## Pt_4/β-Si$_{3}$N$_{4}$(10$\bar{1}$0), NH$_{2}$ density 4.5 nm⁻², NH density 4.5 nm⁻², energetically preferred 3D or upright adsorption geometry
r2SCAN+rVV10 results
shortest Pt-Pt internuclear distance in the cluster: 2.42 Å
nearest-neighbour distance to surface N: 2.10 Å
cluster net charge from Bader analysis: -0.45 e
cluster-projected net spin moment, Hirshfeld scheme: 0.0 μB
adhesion energy of the cluster to the support, without cluster relaxation energy (positive = attractive): 5.53 eV